Computed values

With RPBE-D3//r²SCAN+rVV10, we obtain for ClF<sub>3</sub> on 1 ML Cl-capped Si(111) (one Cl atop each top Si) (coverage 0.87 per nm², reacted: split into Cl (on Si), 2 × F (on Si) and SiFCl2 (with Cl2Si from the surface, unbound), 3 Cl-F bonds opened) (remark: not checked against measurements; other products may be lower) a reactive adsorption energy from the gas (negative if exothermic) of -8.41 eV.
Calculations on Hf(NMe2)4 adsorbed on bare rutile GeO2(110) (coverage 0.93 per nm², reacted: split into HfC6H18N3 (on Ge and O) and C2H6N (on Ge), 1 Hf-N bond opened) with RPBE-D3//r²SCAN+rVV10 (remark: not checked against measurements; depends on the slab's thickness; other products may be lower) yield a reactive adsorption energy from the gas (negative if exothermic) of -3.60 eV.
With HSE06-D3//r²SCAN+rVV10, we obtain for SiHCl<sub>3</sub> adsorbate on a bare hexagonal La<sub>2</sub>O<sub>3</sub>(0001) slab (coverage 0.83 per nm², reacted: split into SiHCl2 (on La and O) and Cl (on La), 1 Si-Cl bond opened) (remark: not checked against measurements; other products may be lower) a reactive adsorption energy from the gas (negative if exothermic) of -2.96 eV.
Calculations on WOCl4 adsorbed on bare Rh(111) (coverage 1.01 per nm², reacted: split into WOCl2 (on Rh) and 2 × Cl (on Rh), 2 W-Cl bonds opened) with r²SCAN+rVV10 (remark: this method missed its lab check; other products may be lower) yield a reactive adsorption energy from the gas (negative if exothermic) of -4.55 eV.
Calculations on SiF<sub>4</sub> adsorbed on bare bixbyite-structured In<sub>2</sub>O<sub>3</sub>(111) (coverage 0.56 per nm², reacted: split into SiF3 (on O) and F (on In), 1 Si-F bond opened) with ωB97M-V//r²SCAN+rVV10 (remark: not checked against measurements; other products may be lower) yield a reactive adsorption energy from the gas (negative if exothermic) of -2.00 eV.
Calculations on trimethylindium adsorbed on clean InAs(110) (coverage 0.64 per nm², reacted: split into InC2H6 (on As) and CH3 (on In), 1 In-C bond opened) with rev-vdW-DF2//r²SCAN+rVV10 (remark: the same calculation in r2SCAN+rVV10 missed its lab check; other products may be lower) yield a reactive adsorption energy from the gas (negative if exothermic) of -1.21 eV.
With RPBE-D3//r²SCAN+rVV10, we obtain for HBr on amorphous Si<sub>3</sub>N<sub>4</sub> (4.3 F and 4.3 NH per nm²) (coverage 0.86 per nm², reacted: split into Br (unbound) and H (on N), 1 Br-H bond opened) (remark: not checked against measurements; one small patch, and a learned potential made the glass; the surface is metastable, as it has a lower form; other products may be lower) a reactive adsorption energy from the gas (negative if exothermic) of -0.51 eV.
Calculations on hexafluoroacetylacetone (enol) adsorbed on fluorinated bixbyite Y2O3(111), with 3.1 bridging F per nm² (coverage 0.52 per nm², reacted: split into C5HO2F6 (on Y) and H (on O), 1 O-H bond opened) with r²SCAN+rVV10 (remark: not checked against measurements; other products may be lower) yield a reactive adsorption energy from the gas (negative if exothermic) of -3.03 eV.
With r²SCAN+rVV10, we obtain for ZrCl<sub>4</sub> on an initially clean (110) surface of IrO<sub>2</sub> (coverage 0.83 per nm², reacted: split into ZrCl3 (on Ir and O) and Cl (on Ir), 1 Zr-Cl bond opened) (remark: this method missed its lab check; the thin slab distorts; other products may be lower) a reactive adsorption energy from the gas (negative if exothermic) of -5.98 eV.
With vdW-DF2, we obtain for ClF<sub>3</sub> on W(110) with one threefold-hollow O per two surface W atoms in a (2×1) arrangement (coverage 0.88 per nm², reacted: split into Cl (on W) and 3 × F (on W), 3 Cl-F bonds opened) (remark: not checked against measurements) a reactive adsorption energy from the gas (negative if exothermic) of -10.94 eV.
With HSE06-D3//r²SCAN+rVV10, we obtain for acetylacetone (enol) adsorbed on bare 4H-SiC(11-20) (coverage 0.93 per nm², reacted: split into C5H7O2 (on C and Si) and H (on C), 1 O-H bond opened and 1 C-C bond formed) (remark: the same calculation in r2SCAN+rVV10 missed its lab check; other products may be lower) a reactive adsorption energy from the gas (negative if exothermic) of -5.47 eV.
With RPBE-D3//r²SCAN+rVV10, we obtain for ClF3 adsorbed on bare wurtzite ZnO(10-10) (coverage 0.75 per nm², reacted: split into F2Cl (on O and Zn) and F (on Zn), 1 Cl-F bond opened) (remark: not checked against measurements; other products may be lower) a reactive adsorption energy from the gas (negative if exothermic) of -2.55 eV.
Calculations on ClF3 adsorbed on chlorinated monoclinic HfO2(-111), with 2.3 terminal Cl and 6.9 bridging Cl per nm² (coverage 0.76 per nm², reacted: split into F2Cl2 (with Cl from the surface, on Hf) and F (on Hf), 1 Cl-F bond opened) with r²SCAN+rVV10 (remark: not checked against measurements; other products may be lower) yield a reactive adsorption energy from the gas (negative if exothermic) of -1.51 eV.
Calculations on HBr adsorbed on bare tetragonal SrTiO3(001), TiO2-ended (coverage 0.83 per nm², reacted: split into Br (on Ti) and H (on O), 1 Br-H bond opened) with ωB97M-V//r²SCAN+rVV10 (remark: not checked against measurements; the real surface's reconstruction is left out; other products may be lower) yield a reactive adsorption energy from the gas (negative if exothermic) of -2.00 eV.
With vdW-DF2, we obtain for SiH<sub>2</sub>I<sub>2</sub>/Pd(111), clean surface (coverage 0.95 per nm², reacted: split into SiH (on Pd), H (on Pd) and 2 × I (on Pd), 1 Si-H and 2 I-Si bonds opened) (remark: the same calculation in r2SCAN+rVV10 missed its lab check) a reactive adsorption energy from the gas (negative if exothermic) of -3.32 eV.
Calculations on chlorotrimethylsilane on the clean Ni(100) surface (coverage 1.04 per nm², reacted: split into SiC3H9 (on Ni) and Cl (on Ni), 1 Si-Cl bond opened) with vdW-DF2 (remark: the same calculation in r2SCAN+rVV10 missed its lab check; other products may be lower) yield a reactive adsorption energy from the gas (negative if exothermic) of -0.81 eV.